Calculated properties

According to WC, VIr3 (space group Pm-3m) (+3% uniaxial strain along [001]) has a DOS within ~0.2 eV of EF of 0.589 states/eV per atom, a Fermi-surface average of vF of 4.612 10⁵ m/s and a stress along the uniaxial loading direction (positive for tension) of 12.30 GPa.
At the LDA level, quaternary Heusler MnCoNiSn shows a DOS within ~0.2 eV of EF of 0.938 states/eV per atom, a Fermi-surface average of vF of 3.071 10⁵ m/s, a spin polarization near the Fermi level of -43.02 % and a maximum site-projected spin moment of 3.295 Bohr magnetons.